{"compound": "W on an inner site of N in free-standing monolayer WSi2N4", "method": "DFT-HSE06", "preferred charge state when the Fermi level lies at the middle of the band gap [e]": 0.00, "most positive stable charge state [e]": 1, "lowest accessible stable charge state q [e]": -1}